r2SCAN shifted to the HSE06 gap predicts that monoclinic double perovskite Sr2HoNbO6 has a refractive index at long wavelengths of 2.01, an electronic permittivity of 4.03, a refractive index at 589 nm of 2.05, a birefringence at long wavelengths of 0.009, a birefringence at 589 nm of 0.010 and a Abbe number of 32.
r2SCAN meta-GGA gives Si2BP [I-42d, no. 122] a gap slope with pressure of -15.2 meV/GPa, a calculated gap slope with log volume of 1.91 eV, a calculated least direct gap slope with log volume of 1.91 eV and a hydrostatic bulk modulus of 126 GPa.
r2SCAN shifted to the HSE06 gap gives Sr2SnO2S2 [C2/m, no. 12] an onset of direct absorption at 1 per μm of 3.84 eV, a calculated onset above band gap of 0.36 eV, an onset of direct absorption at 10 per μm of 4.16 eV, a direct absorption at 589 nm of 0.00 per μm and an efficiency of an ideal solar cell 0.5 μm thick by direct absorption of 0.3 %.
r2SCAN meta-GGA predicts that CaNi4In2 [I4/mcm, no. 140] has a mean Bader charge (Ca) of 1.38 e, a mean Bader charge (Ni) of -0.42 e and a mean Bader charge (In) of 0.15 e.
r2SCAN shifted to the HSE06 gap predicts that Rb2NaPuOF5 [I4mm, no. 107] has an onset of direct absorption at 1 per μm of 4.05 eV, a calculated onset above band gap of 0.38 eV, an onset of direct absorption at 10 per μm of 6.02 eV, a direct absorption at 589 nm of 0.00 per μm and an efficiency of an ideal solar cell 0.5 μm thick by direct absorption of 0.2 %.
r2SCAN meta-GGA predicts that Ra2PaAmO6 [Fm-3m, no. 225] has a distance to the next valence band of its spin of 0.00 eV.
r2SCAN+rVV10 predicts that Ca7SeBr12 [R-3, no. 148] has a distance to the next valence band of 0.00 eV.
r2SCAN+rVV10 predicts that Ba4SnTe5 [I4/mmm, no. 139] has a hole mass (in the ab plane) of 0.17 m_e.
r2SCAN+rVV10 predicts that Cs2NaLi3As2 [Pm] has an electron mass (at 12° from [101]) of 0.21 m_e, an electron mass (at 9° from [10−1]) of 0.25 m_e and an electron mass (along b) of 0.31 m_e.
r2SCAN shifted to the HSE06 gap predicts that GdVO2(SeO3)2 [P21/m, no. 11] has a refractive index at long wavelengths of 2.15, an electronic permittivity of 4.61, a refractive index at 589 nm of 2.27, a birefringence at long wavelengths of 0.272, a birefringence at 589 nm of 0.406 and a Abbe number of 9.2.
r2SCAN meta-GGA gives VCo2Ni [P4/mmm, no. 123] a resistivity times mean free path along worst axis of 16.8 ×10⁻¹⁶ Ω m² and a spin polarisation of current of -54 %.
r2SCAN meta-GGA gives TiMnCoRh [F-43m, no. 216] an interband ε2 (3 eV) of 29 and an interband ε2 (5 eV) of 9.3.